Within an independent-particle absorption spectrum (r2SCAN, shifted to HSE06's gap), monoclinic calcium titanium oxide (Ca2Ti3O8) (space group No. 12) (gap: HSE06, wavelength: 589, thickness: 500) is found to have a calculated height of the onset of absorption above the band gap of 0.24 eV, a refractive index at 589 nm of 2.12 and a birefringence at 589 nm of 0.139.
Within an independent-particle absorption spectrum (r2SCAN, shifted to HSE06's gap), tetragonal Al2SiTe (space group No. 122) (gap: HSE06, wavelength: 589, thickness: 500) is found to have a calculated height of the onset of absorption above the band gap of 0.93 eV, a refractive index at 589 nm of 3.52 and a birefringence at 589 nm of 0.006.
SrSn3Te4 (space group P4/mmm) was studied in an independent-particle absorption spectrum (r2SCAN+rVV10, shifted to HSE06's gap), where its calculated height of the onset of absorption above the band gap equals 0.16 eV, its birefringence at 589 nm equals 1.237 and its refractive index at 589 nm equals 3.27.
Within an independent-particle absorption spectrum (r2SCAN, shifted to HSE06's gap), tetragonal Cd2GeSiP4 (space group No. 82) (gap: HSE06, wavelength: 589, thickness: 500) is found to have a calculated height of the onset of absorption above the band gap of 0.27 eV, a refractive index at 589 nm of 3.58 and a birefringence at 589 nm of 0.065.
Within an independent-particle absorption spectrum (r2SCAN, shifted to HSE06's gap), KLaW2O8 (space group C2/m) is found to have a calculated height of the onset of absorption above the band gap of 0.09 eV, a birefringence at 589 nm of 0.031 and a refractive index at 589 nm of 2.05.
Cd2Sn2AsP3 (space group C2) was studied in an independent-particle absorption spectrum (r2SCAN, shifted to HSE06's gap), where its calculated height of the onset of absorption above the band gap equals 0.13 eV, its birefringence at 589 nm equals 0.072 and its refractive index at 589 nm equals 3.86.
geikielite (magnesium titanate) (space group No. 148) (gap: HSE06, wavelength: 589, thickness: 500) was studied in an independent-particle absorption spectrum (r2SCAN, shifted to HSE06's gap), where its calculated height of the onset of absorption above the band gap equals 0.05 eV, its refractive index at 589 nm equals 2.09 and its birefringence at 589 nm equals 0.180. Experimentally, it has a refractive index of 2.19 (geikielite (hexagonal), mean index).
Within an independent-particle absorption spectrum (r2SCAN+U, shifted to HSE06's gap), triclinic silver iron molybdenum oxide (AgFe2Mo3O12) (space group No. 2) (gap: HSE06, wavelength: 589, thickness: 30) is found to have a calculated height of the onset of absorption above the band gap of 0.04 eV, a refractive index at 589 nm of 2.21 and a birefringence at 589 nm of 0.169.
Within an independent-particle absorption spectrum (r2SCAN+rVV10, shifted to HSE06's gap), Ti3GeO8 (space group Cmmm) (gap: HSE06, wavelength: 589, thickness: 500) is found to have a calculated height of the onset of absorption above the band gap of 0.64 eV, a refractive index at 589 nm of 2.43 and a birefringence at 589 nm of 0.175.
Cu2HgSiTeS3 (space group Cm) (gap: own, wavelength: 589, thickness: 500) was studied in r2SCAN, where its calculated height of the onset of absorption above the band gap equals 0.11 eV, its calculated Kane energy of the transition across the least direct gap equals 1.66 eV, its refractive index at 589 nm equals 3.18 and its birefringence at 589 nm equals 0.277.
monoclinic gallium selenide (Ga2Se5) (space group No. 12) was studied in an independent-particle absorption spectrum (r2SCAN, shifted to HSE06's gap), where its calculated height of the onset of absorption above the band gap equals 0.49 eV, its birefringence at 589 nm equals 1.704 and its refractive index at 589 nm equals 3.89.
Within an independent-particle absorption spectrum (r2SCAN+rVV10, shifted to HSE06's gap), trigonal LiGeSbSe3 (space group No. 156) (gap: HSE06, wavelength: 1550, thickness: 500) is found to have a calculated height of the onset of absorption above the band gap of 0.21 eV, a refractive index at 1550 nm of 4.40 and a birefringence at 1550 nm of 0.288.